Q: What does HSEsol give for AlN(10$\bar{1}$0) surface (13.6 Å thick)?
A: The ionization energy is 6.56 eV.
In the lab, AlN (P63mc) shows an ionisation energy of 9.5 eV (air-exposed epitaxial film, unchanged after sputter and anneal, synchrotron ARUPS).

Q: What does r²SCAN+D3(BJ) give for a sheet of SnGeSSe3 (Cm) (4 layers) (remark: doubtful)?
A: The ionization energy is 6.28 eV.